DFT results

Compound	Space group	System	experiment	Theory	Result
ordered TiSi0.5Ge0.5	Pmmm	+3% biaxial strain in the (001) plane	-	PET-OMat-S (machine-learned potential)	average volume per atom 15.6 Å³ per atom
B4 MgO	-	-	MgO (Fm-3m): band gap = 7.7 eV (direct, optical)	HSEsol	calculated band-gap energy 4.90 eV
HfNbN2	P-6m2	-	-	DFT (PBEsol)	average volume per atom 11.0 Å³ per atom
YScGaN3	Imm2	on the lattice of YScAlN3	-	DFT (PBE)	calculated band-gap energy 0.87 eV